Calculated properties

Sr5Ta3SbO15 in P3m1
functional: r2SCAN
remark: doubtful: the cell and its end members may not have kept one structure
energy of mixing from Sr5Ta4O15 and Sr5Sb4O15 in the P-3m1 structure: -1.126 meV/atom

Sr5Ta2Sb2O15 in P3m1
functional: HSE06
remark: doubtful: the cell and its end members may not have kept one structure
energy of mixing from Sr5Ta4O15 and Sr5Sb4O15 in the P-3m1 structure: -13.46 meV/atom